Q: What does rev-vdW-DF2 give for an ordered monolayer of the carboxylic acid C19H38O2 (R-COOH → RCOO* + H*, R = octadecyl, H* on a surface anion) on bare hexagonal La$_{2}$O$_{3}$(0001) (4.99 molecules/nm², 2 per cell) (remark: this kind of calculation missed its lab check; such changes were mostly too negative; includes a rearrangement of the surface)?
A: The change in work function on coating (the step in the vacuum level, with no band bending) is -0.39 eV.

Q: What does rev-vdW-DF2 give for an ordered monolayer of the sulfonic acid C12H26O3S (R-SO3H → RSO3* + ½ H2, R = dodecyl) on bare (110)-oriented NiAl surface (3.46 molecules/nm², 2 per cell) (remark: this kind of calculation missed its lab check; such changes were mostly too negative)?
A: The change in work function on coating is -0.67 eV.

Task: estimate the rev-vdW-DF2 result for an ordered monolayer of the sulfonic acid C12H26O3S (R-SO3H → RSO3* + H*, R = dodecyl, H* on a surface anion) on uncovered (110) surface of GeO$_{2}$ with the rutile structure (3.74 molecules/nm², 2 per cell) (remark: this kind of calculation missed its lab check; sensitive to the slab's thickness; such changes were mostly too negative).
Answer: change in work function on coating (the step in the vacuum level, with no band bending) -1.98 eV

Task: estimate the optB88-vdW on rev-vdW-DF2 geometries result for an ordered monolayer of the sulfonic acid C8H18O3S (R-SO3H → RSO3* + ½ H2, R = octyl) on clean Au(111) single-crystal surface (3.43 molecules/nm², 1 per cell) (remark: this kind of calculation missed its lab check; such changes were mostly too negative; noisy by about 0.05 eV; without the herringbone reconstruction).
Answer: change in work function on coating 0.69 eV

Task: estimate the r2SCAN+rVV10 on rev-vdW-DF2 geometries result for an ordered monolayer of the silanetriol C6H7F9O3Si (O-H* + R-Si(OH)3 → O-Si(OH)2R* + H2O, R = 1H,1H,2H,2H-perfluorohexyl) on hydroxyl-covered (0001) plane of α-phase Al$_{2}$O$_{3}$ with 15.3 × 10¹⁴ bridging OH groups per cm² (3.41 molecules/nm², 2 per cell) (remark: this kind of calculation missed its lab check; such changes were mostly too negative; the silanes aren't cross-linked).
Answer: change in work function on coating (the step in the vacuum level, with no band bending) 1.35 eV

Task: estimate the BEEF-vdW on rev-vdW-DF2 geometries result for an ordered monolayer of the aminosilane C14H16F17NSi (O-H* + R-SiMe2(NMe2) → O-SiMe2R* + HNMe2, R = 1H,1H,2H,2H-perfluorodecyl) on hydroxylated wurtzite ZnO(0001), with 5.6 bridging OH per nm² (2.22 molecules/nm², 2 per cell) (remark: this kind of calculation missed its lab check; the polar slab has an unscreened field; such changes were mostly too negative).
Answer: change in work function on coating (the step in the vacuum level, with no band bending) 1.32 eV

Q: What does rev-vdW-DF2 give for an ordered monolayer of the carboxylic acid C12H22O2 (R-COOH → RCOO* + ½ H2, R = undec-10-enyl) on clean Al(111) single-crystal surface (4.84 molecules/nm², 1 per cell) (remark: this kind of calculation missed its lab check; such changes were mostly too negative; a thicker slab binds a little more weakly)?
A: The change in work function on coating is -1.38 eV.

Q: What does BEEF-vdW on rev-vdW-DF2 geometries give for an ordered monolayer of the alcohol C8H18O (R-OH → RO* + ½ H2, R = octyl) on clean Rh(111) single-crystal surface (4.02 molecules/nm², 1 per cell) (remark: this kind of calculation missed its lab check; such changes were mostly too negative)?
A: The change in work function on coating is -1.87 eV.